Within r²SCAN, W<sub>3</sub>MnB<sub>3</sub> (Cmcm, no. 63) is found to have a bulk modulus of 315 GPa.

Li<sub>4</sub>Sn<sub>3</sub>O<sub>8</sub> (R-3m, no. 166) was studied in r²SCAN, where its bulk modulus equals 94 GPa.

Within PBEsol+DMFT at 600 K with a fixed double counting, paramagnetic, Ti<sub>3</sub>Co<sub>2</sub>Ga<sub>3</sub> (P-62m, no. 189) is found to have an energy gap from paramagnetic DMFT of 0.0 eV, a mass enhancement m*/m from DFT+DMFT of 1.25, a DMFT Sommerfeld coefficient C<sub>el</sub>/T per formula unit of 11.5 mJ/(mol K²), a maximum instantaneous local moment along a single axis (DMFT) of 1.61 μ_B and a largest PM-state long-lived site magnetic moment along one axis calculated with DMFT of 0.15 μ_B.

Within AFQMC on cohesion (against r²SCAN+rVV10), Al<sub>2</sub>SiTe (I-42d, no. 122) is found to have a ΔE<sub>coh</sub> (AFQMC − DFT) of -0.09 eV per atom.